Simulation summary

Ba$_{2}$Ca$_{4}$SeS$_{5}$ [C2/m] by r2SCAN -> mean distance from S to its 6 nearest neighbours 3.001 Å, mean distance from Se to its 6 nearest neighbours 3.052 Å
Pb2Sn2S3Se [Cm] by r2SCAN -> mean distance from S to its 6 nearest neighbours 2.985 Å